We ran DFT-PBEsol on Al5PAs4 (R3m) and found that its bulk modulus K is 75 GPa. When InSe (Fm3̄m) (in the InTe lattice) is calculated with MACE-MPA-0 (machine-learned potential), the bulk modulus K is 25 GPa. Measurements on unstrained InSe (phase not stated) find a bulk modulus of 24 GPa. We ran MACE-MPA-0 (machine-learned potential) on SnGeSi3 (R3m) and found that its bulk modulus K is 73 GPa. We ran r2SCAN+rVV10 on HfZrS3Se (P3m1) and found that its bulk modulus K is 38 GPa. When MgCd₂ (Fd3̄m) (in the MgZn₂ lattice) is calculated with PET-OMAD-S (machine-learned potential), the bulk modulus K is 220 GPa. We ran GFN1-xTB (tight binding) on AlGa2P3 (I-4m2) and found that its bulk modulus K is 69 GPa. We ran MACE-MPA-0 (machine-learned potential) on WMoIr₂O₈ (Pmmm) (remark: doubtful: it relaxed to a cell whose proportions differ from the given one's by over 8%) and found that its bulk modulus K is 225 GPa. When B20 OsSi is calculated with DFT-PBE, the bulk modulus K is 223 GPa. We ran DFT-PBEsol on NiGe (Pm-3m) and found that its bulk modulus K is 155 GPa. When Hg₂ZnTe₃ (C2) is calculated with r2SCAN+SOC, the bulk modulus K is 21 GPa. When Sr2ZrSnO6 (Fm-3m) (on the lattice of Ba2ZrSnO6) is calculated with MACE-MPA-0 (machine-learned potential), the bulk modulus K is 118 GPa. We ran DFT-PBEsol on PbFCl-type YOCl and found that its bulk modulus K is 87 GPa. We ran GFN1-xTB (tight binding) on diamond-cubic Ge (Fd3̄m) and found that its bulk modulus K is 69 GPa. Experiment gives it a bulk modulus of 75 GPa (diamond, single crystal, adiabatic). We ran PET-OMat-S (machine-learned potential) on VSi₃C₄ (P3m1) and found that its bulk modulus K is 200 GPa. When GaAs (F-43m) (on the lattice of GaP) is calculated with DFT-PBE, the bulk modulus K is 107 GPa. Experimentally, unstrained GaAs (cubic, F-43m) has a bulk modulus of 75 GPa. When SnCd₄SeTe₄ (R3m) is calculated with PET-OMAD-S (machine-learned potential), the bulk modulus K is 53 GPa.